Simulation summary

With spin-polarized r2SCAN+rVV10 on geometries relaxed without spin, we obtain for the short-circuited TiN(111)/wz-AlN(0001)/TiN(111) heterostructure with each electrode terminated by its Ti plane (8 cation planes thick, rock-salt TiN strained to fit the film, abrupt single-domain model, with 1/3 N added for each outermost cation at its top interface, polarized away from the top interface) (remark: not checked against measurements; includes any change in the interface's reconstruction) an energy change from the stoichiometric interface (relative to N2 at 0 K, uncorrected) of 0.31 eV per N added. Calculations on a wurtzite AlN(0001) capacitor with Ru(0001) electrodes under short-circuit boundary conditions (8 cation planes thick, hcp Ru strained to fit the film, abrupt single-domain model, with 1 N added for each outermost cation at its top interface, polarized toward the top interface) with RPBE on r2SCAN+rVV10 geometries (remark: not checked against measurements; includes any change in the interface's reconstruction) yield an energy change from the stoichiometric interface (relative to N2 at 0 K, uncorrected) of -0.24 eV per N added.